Crystal & System & Functional & Remark & Length of the breaking Rh-Cl bond in the transition state [Å] & Transition-state net Bader charge of the adsorbate [e] & ΔE_ZPE‡ for the forward reaction [eV] \\
\hline
RhCl(CO)₂* → Rh(CO)₂* + Cl* on Rh(211) precovered with 7.5 CH₃/nm² & 1.07 nm² cell & rev-vdW-DF2 & the barrier may be too high, as the path starts above the reactants' lowest state; the saddle has no imaginary mode on a rigid slab & 2.80 & -0.64 & -0.01 \\